First-principles data

When Ga2PCl [P3m1] is calculated with MS2, the computed band gap is 0.00 eV. When TaNbO5 [Cm] (ε_biax = -0.75% in the (001) plane) is calculated with DFT-r2SCAN, the computed band gap is 3.34 eV. We ran HSE06@PBE on PbZnI4 [P3m1] (ε_biax = +1.2% in the (0001) plane) and found that its computed band gap is 2.01 eV. We ran r2SCAN+rVV10 on Nb2WMoSe8 [Imm2] (ε_biax = +2% in the (010) plane) and found that its computed band gap is 0.00 eV. We ran DFT-PBEsol on BaSrHf2O6 [P4/mmm] (sheared by +2.4% between the [110] and [001] axes) and found that its computed band gap is 3.50 eV. When La2Ta2O9 [C2/m] is calculated with DFT-PBEsol, the computed band gap is 0.00 eV. We ran DFT (LDA) on Ru3RhAl4 [Im-3m] and found that its computed band gap is 0.00 eV. When β-chromium(III) phosphate (ε_biax = +1.5% in the (001) plane) is calculated with DFT-PBEsol (remark: not the ground state), the computed band gap is 0.65 eV. We ran DFT-PBEsol on RuIrO4 [P21/c] and found that its computed band gap is 0.00 eV. When layered LiCoO2 [R-3m] (-1% biaxial strain in the (11-20) plane) is calculated with BLYP, the computed band gap is 0.90 eV. We ran rSCAN on Pb3P2As4Cl4 [P3m1] and found that its computed band gap is 0.00 eV. We ran PBE0 on A-type scandia and found that its computed band gap is 5.98 eV. When Sc2O3 (Ia-3) is measured, the band gap is 6.0 eV (approximate).